Simulation summary

C in Fd-3m, Mg on C's site next to N on C's site, charge +1, spin 1, about C3v symmetry, nucleus: C with 4 C at 1.53 to 1.54 Å, 3.7 Å from the atom with the most spin, mean of 6 alike by DD-PBE0 on HSE06 geometries -> ¹³C isotropic hyperfine parameter a_iso 2.55 MHz, axial component b of the carbon-13 hyperfine tensor (A∥ = a + 2b) 0.81 MHz, site spin magnetisation (Voronoi-cell integration) 0.010 electrons
3C-SiC in F-43m, Fe on Si's site, 3C polytype, charge -1, spin 5/2, about Td symmetry, nucleus: C with 4 Si at 1.88 to 1.89 Å, 3.61 Å from the atom with the most spin, mean of 12 alike by HSE06 hybrid DFT -> ¹³C isotropic hyperfine parameter a_iso -0.24 MHz, axial component b of the carbon-13 hyperfine tensor (A∥ = a + 2b) 0.33 MHz, site spin magnetisation (Voronoi-cell integration) 0.002 electrons, integrated p spin density inside the atomic PAW sphere 0.001 electrons
diamond cubic Si in Fd-3m, C_Si-In_Si pair, charge 0, spin 1/2, about Cs symmetry, nucleus: C with 3 Si at 1.94 to 1.95 Å and 1 In at 2.31 Å, part of the defect, 4.17 Å from the atom with the most spin by DD-PBE0 on HSE06 geometries (remark: the cell is far too small for this state) -> ¹³C isotropic hyperfine parameter a_iso -0.37 MHz, axial component b of the carbon-13 hyperfine tensor (A∥ = a + 2b) 1.14 MHz, site spin magnetisation (Voronoi-cell integration) 0.008 electrons
monoclinic ZrO2 in P2_1/c, Al_Zr-C_O pair, charge 0, spin 1/2, on the O site with 3 Zr at a mean 2.09 Å, about C1 symmetry, nucleus: C with 1 O at 1.45 Å, 1 Al at 1.95 Å and 2 Zr at 2.22 to 2.78 Å, part of the defect and with the most spin by PBEsol on HSE06 geometries (remark: this charge is never the stable one) -> ¹³C isotropic hyperfine parameter a_iso 64.4 MHz, axial component b of the carbon-13 hyperfine tensor (A∥ = a + 2b) 59.3 MHz, site spin magnetisation (Voronoi-cell integration) 0.661 electrons
alpha-Al2O3, C_Al-La_Al pair, charge 0, spin 1/2, about C1 symmetry, nucleus: C with 3 O at 1.34 to 1.42 Å, part of the defect and with the most spin by DD-PBE0 on HSE06 geometries -> ¹³C isotropic hyperfine parameter a_iso 687 MHz, axial component b of the carbon-13 hyperfine tensor (A∥ = a + 2b) 75.4 MHz, site spin magnetisation (Voronoi-cell integration) 0.698 electrons
β-Si3N4, C_Si-Ti_Si pair, charge -3, spin 1/2, about C1 symmetry, nucleus: C with 3 N at 1.43 to 1.51 Å and 1 Si at 1.88 Å, part of the defect, 3.12 Å from the atom with the most spin by DD-PBE0 on HSE06 geometries -> ¹³C isotropic hyperfine parameter a_iso 2.62 MHz, axial component b of the carbon-13 hyperfine tensor (A∥ = a + 2b) 0.55 MHz, site spin magnetisation (Voronoi-cell integration) -0.001 electrons
Hf1 O4 Zr1 in Pc, C_O-Mg_Hf pair, polar orthorhombic phase, Hf and Zr in alternate (001) planes, charge +1, spin 1/2, on the O site with 2 Hf and 1 Zr at a mean 2.11 Å, about C1 symmetry, nucleus: C with 2 O at 1.38 to 1.41 Å, 1 Mg at 2.23 Å and 1 Hf at 2.26 Å, part of the defect and with the most spin by PBEsol on HSE06 geometries (remark: this charge is never the stable one) -> ¹³C isotropic hyperfine parameter a_iso 43.9 MHz, axial component b of the carbon-13 hyperfine tensor (A∥ = a + 2b) 51.3 MHz, site spin magnetisation (Voronoi-cell integration) 0.489 electrons